Calculated properties

DFT-r2SCAN predicts that YGe on AlGaSb2(110) has an interface energy of 0.35 J/m².
dielectric-dependent PBE0 predicts that amorphous Al0.5Ti0.5O1.07N0.46 on Ge7Sn (remark: a learned potential made the glass; this method failed its lab check) has a theoretical insulator gap of 4.098 eV.
r2SCAN+rVV10 with HSE06 band edges predicts that the Li3PO4(110)/W(110) interface has an electron barrier of 4.31 eV.
r2SCAN with HSE06 band edges gives V on a Si(110) substrate an electron barrier of 0.40 eV and a hole barrier of 0.72 eV. Experimentally, V on Si has a Schottky barrier for electrons of 0.55 eV (lightly doped n-type, diode saturation current).
r2SCAN+rVV10 with HSE06 band edges predicts that a WN(10-12) (P-6m2) contact on BaWO4(001) (I4_1/a) (remark: this method failed a lab check: a barrier's change between two metals on one substrate) has an electron barrier of 1.71 eV and a hole barrier of 4.50 eV.
r2SCAN+rVV10 gives Co(0001) (P6_3/mmc) covered by MgO(100) (Fm-3m) (remark: this method missed its lab check) a static permittivity of the film's bulk crystal along the normal of 9.38 and an electronic permittivity of the film's bulk crystal along the normal of 3.01.
HSE06+SOC gives the Ga0.75Al0.25N/GaN interface on GaN(10−10) an electron barrier from the first layer into the second of -0.240 eV, a theoretical first layer's gap of 3.620 eV and a theoretical second layer's gap of 3.222 eV. In the lab, the interface of GaN with Al0.25Ga0.75N shows a conduction band offset of 0.36 eV (in size).
r2SCAN+rVV10 gives F-43m InP(110) on P63/mmc CaIn2P2(10-10) a work of separation of 0.40 J/m², a shortest distance across of 2.55 Å and an interface dipole of 0.66 eV.